Crystal, Symmetry, Case, Theory, Remark, Result, experiment
Nb2C, Fd-3m, -, DFT (PBEsol), -, theoretical density 7.915 g/cc; mean NN distance 2.168 Å; length of lattice vector a 8.724 Å; Nb-site bond length averaged over the 3 nearest neighbours 2.168 Å, "Nb2C (Fe2N type, P63/mmc): density = 7800 kg/m³"
molybdenum cobalt boride MoCo₂B₄, "Immm, no. 71", "+3% biaxial strain in (010), no Poisson relaxation", PET-MAD-S 1.6 (machine-learned potential), -, strain energy 29.82 meV/atom; ⟨σ∥⟩ (tension positive) 18.55 GPa, -
HgCd₅Se₂Te₄, "P3m1, no. 156", -, Stillinger-Weber (force field), -, compression modulus 46 GPa, -
GaAlN2, Pmn21, "+2.4% uniaxial strain along [100], other dimensions held", PET-OMat-S (machine-learned potential), -, strain energy 6.689 meV/atom; axial stress under uniaxial loading (tensile positive) 7.844 GPa, -
Ga₂NP, "P3m1, no. 156", -, r2SCAN meta-GGA, -, heat of formation -0.31 eV per atom, -
copper bismuth oxide CuBiO₂, "P3m1, no. 156", -, PBE+U+D3(BJ), doubtful, me* 5.41 mₑ, -
scandium bismuth aluminum oxide ScBiAl₂O₆, "R3, no. 146", -, MACE-MPA-0 (machine-learned potential), -, min. optical phonon freq. at Γ (imag. as negative) 113.8 cm⁻¹, -
B2 NbRu, Pm-3m, -, PBE+SOC, -, heat of formation -0.13 eV per atom, -
Bi₂Mg₃S₂Cl₈, "C2/m, no. 12", -, r2SCAN+D3(BJ), -, Mg-site bond length averaged over the 2 nearest neighbours 2.367 Å, -
LaTaP2Cl2, R-3m, -, HSE06 hybrid DFT, -, calculated E_gap 0.32 eV, -
magnesium indium vanadium oxide Mg₂InVO₆, "Cc, no. 9", -, DFT (PBE), -, length of lattice vector a 11.11 Å; lattice parameter b 8.044 Å; length of lattice vector c 5.913 Å; theoretical density 4.177 g/cc; mean NN distance 1.910 Å; interaxial angle β in the conventional cell 110.9 deg, -
zirconium tantalum nitride ZrTaN₂, "P3̄m1, no. 164", -, DFT (PBE), -, DOS near EF (about ±0.2 eV) 0.423 states/eV per atom; average electron speed at the Fermi level 4.944 10⁵ m/s, -